DFT results

formula & space group & theory & result \\
\hline
CoZn$_6$ & Cmmm & DFT (r2SCAN) & largest local spin moment inside an integration sphere 1.17 μ_B \\
KLi$_6$ZrO$_6$ & R$\bar{3}$m & DFT (r2SCAN) & optical absorption per unit volume of a small spherical particle in water between 400 and 700 nm 3.7 μm²/μm³; optical absorption per unit volume of a small spherical particle in water between 700 and 1350 nm 22 μm²/μm³ \\